Ta2NbGe6 (C222), (001) surface, 13.6 Å film; PET-OMAD-S (machine-learned potential); surface energy σ: 1.75 J m⁻²